Computed values

Compound & Space group & System & Functional & Remark & Result \\
\hline
α-Al2O3 & R-3c & Y on Al's site next to interstitial O, charge +2, spin 1, about C1 symmetry, nucleus: O with 1 O at 1.38 Å and 3 Al at 1.88 to 2.04 Å, 5.26 Å from the atom with the most spin & r2SCAN on HSE06 geometries & in a test radical the isotropic part was over 25% off the all-electron value & ¹⁷O isotropic hyperfine coupling constant -4.62 MHz; ¹⁷O dipolar hyperfine coupling T (A∥ = a$_{iso}$ + 2T) -6.63 MHz \\
o-HfO$_{2}$ & Pca2$_{1}$ & substitutional C on the O site neighboring substitutional Zr on the Hf site (C$_{\mathrm{O}}$–Zr$_{\mathrm{Hf}}$), charge -1, spin 1/2, on the O site with 4 Hf at a mean 2.18 Å, about C1 symmetry, nucleus: O with 3 Hf at 2.14 to 2.22 Å and 1 Zr at 2.27 Å, 2.53 Å from the atom with the most spin & HSE06 hybrid DFT & this charge is never the stable one; the electron may be partly the host's own & ¹⁷O isotropic hyperfine coupling constant -25.1 MHz; ¹⁷O dipolar hyperfine coupling T (A∥ = a$_{iso}$ + 2T) -8.87 MHz; e²qQ/h for ¹⁷O 1.07 MHz; η$_{Q}$ 0.82; site spin magnetisation (Voronoi-cell integration) 0.058 electrons; atomic s spin population ρ$_{s}$ (PAW sphere) 0.003 electrons \\
hexagonal La$_{2}$O$_{3}$ & - & substitutional F on the O site neighboring substitutional Zr on the La site (F$_{\mathrm{O}}$–Zr$_{\mathrm{La}}$), charge -1, spin 1/2, on the O site with 6 La at a mean 2.73 Å, about C1 symmetry, nucleus: O with 4 La at 2.31 to 2.38 Å, 2.38 Å from the atom with the most spin & r2SCAN on HSE06 geometries & the cell is far too small for this state; in a test radical the isotropic part was over 25% off the all-electron value & ¹⁷O isotropic hyperfine coupling constant -3.94 MHz; ¹⁷O dipolar hyperfine coupling T (A∥ = a$_{iso}$ + 2T) -3.68 MHz \\
β-Ga$_{2}$O$_{3}$ & - & substitutional Zn on the Ga site neighboring the Li interstitial (Zn$_{\mathrm{Ga}}$–Li$_{\mathrm{i}}$), charge +2, spin 1, on the Ga site with 4 O at a mean 1.84 Å, about Cs symmetry, nucleus: O with 1 Li at 1.89 Å and 2 Ga at 1.89 to 2.02 Å, with the most spin, mean of 2 alike & r2SCAN on HSE06 geometries & in a test radical the isotropic part was over 25% off the all-electron value & ¹⁷O isotropic hyperfine coupling constant -54.1 MHz; ¹⁷O dipolar hyperfine coupling T (A∥ = a$_{iso}$ + 2T) -54.2 MHz \\
MgO & - & substitutional F on the O site neighboring a missing Mg atom (F$_{\mathrm{O}}$–V$_{\mathrm{Mg}}$), charge +1, spin 1, about Cs symmetry, nucleus: O with 5 Mg at 2.13 to 2.24 Å, 2.96 Å from the atom with the most spin & r2SCAN on HSE06 geometries & HSE06, which gave the structure, may spread the hole too far; in a test radical the isotropic part was over 25% off the all-electron value & ¹⁷O isotropic hyperfine coupling constant -35.6 MHz; ¹⁷O dipolar hyperfine coupling T (A∥ = a$_{iso}$ + 2T) -41.7 MHz \\
monoclinic ZrO$_{2}$ & - & substitutional Si on the Zr site neighboring a native O interstitial (Si$_{\mathrm{Zr}}$–O$_{\mathrm{i}}$), charge -1, spin 1/2, about C1 symmetry, nucleus: O with 1 Si at 1.63 Å and 1 Zr at 2.26 Å, part of the defect and with the most spin & HSE06 hybrid DFT & this charge is never the stable one & ¹⁷O isotropic hyperfine coupling constant -93.3 MHz; ¹⁷O dipolar hyperfine coupling T (A∥ = a$_{iso}$ + 2T) -79.2 MHz; e²qQ/h for ¹⁷O -6.55 MHz; η$_{Q}$ 0.70; site spin magnetisation (Voronoi-cell integration) 0.469 electrons; atomic s spin population ρ$_{s}$ (PAW sphere) 0.014 electrons \\
ordered Hf$_{0.5}$Zr$_{0.5}$O$_{2}$ & Pc & substitutional Al on the Hf site neighboring substitutional Sc on the Hf site (Al$_{\mathrm{Hf}}$–Sc$_{\mathrm{Hf}}$), polar orthorhombic phase, Hf and Zr in alternate (001) planes, charge -1, spin 1/2, about C1 symmetry, nucleus: O with 1 Sc at 2.04 Å, 1 Zr at 2.11 Å and 1 Hf at 2.16 Å, 2.81 Å from the atom with the most spin & DD-PBE0 on HSE06 geometries & this charge is never the stable one & ¹⁷O isotropic hyperfine coupling constant -7.57 MHz; ¹⁷O dipolar hyperfine coupling T (A∥ = a$_{iso}$ + 2T) -6.39 MHz; e²qQ/h for ¹⁷O 1.43 MHz; site spin magnetisation (Voronoi-cell integration) 0.036 electrons \\
tetragonal GeO$_{2}$ & - & substitutional As on the Ge site neighboring the H interstitial (As$_{\mathrm{Ge}}$–H$_{\mathrm{i}}$), charge +1, spin 1/2, about C1 symmetry, nucleus: O with 2 Ge at 1.87 to 1.90 Å and 1 As at 1.97 Å, 1.97 Å from the atom with the most spin & DD-PBE0 on HSE06 geometries & this charge is never the stable one & ¹⁷O isotropic hyperfine coupling constant -110 MHz; ¹⁷O dipolar hyperfine coupling T (A∥ = a$_{iso}$ + 2T) -13.5 MHz; e²qQ/h for ¹⁷O 8.08 MHz; site spin magnetisation (Voronoi-cell integration) 0.085 electrons \\